compound	space group	case	functional	result
hcp Ag	P63/mmc, no. 194	initial structure: hcp	AM05	density of states within about 0.2 eV of the Fermi level 0.289 states/eV per atom; mean Fermi velocity 12.89 10⁵ m/s; energy relative to the R-3m structure 2.38 meV/atom
ordered WS1.75Te0.25	P3m1, no. 156	+3% [11-20] uniaxial strain	PET-OMAD-S+D3(BJ) (machine-learned potential)	volume 17.6 Å³ per atom